We ran DFT (PBEsol) on orthorhombic SnSbO₂Cl [Cmcm, no. 63] and found that its mean clamped-ion dielectric constant is 6.728 and its static refractive index n(0) averaged over directions is 2.594.
We ran hybrid DFT (HSE06) on Te substituting for As (TeAs) (site 3 of 3) in trigonal Al₆P₂As₃Sb [P3m1, no. 156] (on 1 of 12 sublattice sites) (remark: doubtful) and found that its calculated widest band gap in the vicinity of the Fermi level is 0.829 eV.